First-principles data

α-quartz SiO2(0001) with 9.7 geminal silanols per nm² after 6.3 OH per nm² were exchanged for F, one impact of a neutral 25 eV Ar atom, perpendicular impact, aimed 0.42 Å laterally from a surface F at the very top and 1.70 Å from a H atom 0.1 Å beneath the top, 0 K slab by r2SCAN molecular dynamics (remark: not checked against measurements; the total energy wasn't well conserved; one trajectory, not a mean) → final translational energy E_f of scattered Ar 0.42 eV, scattered Ar energy normalized to its incident energy 1.7 %
Ta4N5 (I4/m, tetragonal), interstitial titanium diffusion by PBEsol on r2SCAN geometries (remark: not checked against measurements) → Em along [001] 5.43 eV, Em (3D), upper bound 5.69 eV, transition-state solution energy of Ti, highest saddle, vs. elemental bulk Ti 3.96 eV